Computed values

- zirconium titanium platinum silicide (Zr₃TiPt₄Si₄) (space group Pm, monoclinic): PBEsol (remark: doubtful: the average over energy may be far from the value at the Fermi level itself, and can even change the other way) density of states within about 0.4 eV of the Fermi level 0.335 states/eV per atom
- PtCu3Al8 (space group C222), neutral Cu vacancy (site 2 of 3), 36-atom cell: PBEsol density of states within about 0.4 eV of the Fermi level 0.376 states/eV per atom